Calculated properties

At the DFT-LDA level, In$_3$NPAs (Cm, no. 8) shows a computed band gap of 0.0 eV.